First-principles data

[r2SCAN+D3(BJ)] ordered Ga₀.₂Al₀.₈As₀.₂Sb₀.₈(112̄0) slab (R3m), film 8.6 angstroms in thickness: calculated minimum direct energy gap = 1.400 eV
[DFT (r2SCAN)] Sn₂CdPbTe₄ (C2/m) (remark: doubtful: the gap is so narrow that the bands may be crossed or inverted): calculated minimum direct energy gap = 0.884 eV